DFT results

compound & space group & method & result \\
\hline
SrCaZnF6 & P-31c & r2SCAN & mean electron effective mass 0.57 electron masses \\
NdOBr & P4/nmm & r2SCAN & shear modulus 23.3 GPa; Young's modulus 55.7 GPa; Poisson ratio 0.19; density 6.05 g/cm³; hydrostatic bulk modulus 12.2 GPa; universal anisotropy index 9.1 \\
KCoTaSe3 & P2_1/m & r2SCAN & net magnetic moment 0.00 μB per atom \\
HfZnAl4 & Cmmm & r2SCAN & nearest neighbours (Al–Al) 2.82 Å; nearest neighbours (Hf–Zn) 2.83 Å \\
CaLaMn2O6 & P2_1/m & HSE06 & calculated band gap 0.00 eV \\
Co5Ni3Al18 & Cm & r2SCAN & mean Bader charge (Co) -3.91 e; mean Bader charge (Ni) -2.80 e; mean Bader charge (Al) 1.55 e \\
C12H11N3O2 & P-1 & r²SCAN+rVV10 & bulk over shear modulus 2.41; longitudinal sound speed 3.71 km/s; transverse sound speed 1.92 km/s; mean sound speed 2.15 km/s; Debye temperature 305 K; minimum lattice thermal conductivity 0.95 W/(m K) \\
Tl2PtI5 & Fmmm & r²SCAN+rVV10 & reflectance (450 nm) 22 %; reflectance (550 nm) 20 %; reflectance (633 nm) 23 %; reflectance (650 nm) 23 % \\